Computed values

Within GFN1-xTB (tight binding), In$_4$GaN$_5$ in I4/m, no. 87 (+0.8% uniaxial strain along [100]) is found to have an energy relative to the unstrained cell of 0.575 meV/atom and a uniaxial stress, positive in tension of 1.594 GPa.
Within PBEsol+DMFT, CsCrTe$_2$ in R3m, no. 160 (-0.5% biaxial strain in the (0001) plane) is found to have a calculated band gap of 0.8 eV.